First-principles data

Lu2Zr2O7(110) (C2/m, monoclinic), t_film = 16.3 Å by DFT-PBEsol → ionization potential 6.59 eV
Cd2ZnSSe2(110) (Cmc21, orthorhombic), t_film = 6.2 Å by HISS → ionization potential 6.39 eV
Cu2GaAsSe4(100) (I-42m, tetragonal), t_film = 5.7 Å by DFT-PBEsol → ionization potential 5.78 eV
Sr2HgAsSb (Cmc21), (100) surface, 4.6 Å film by sX-LDA → ionization potential 3.67 eV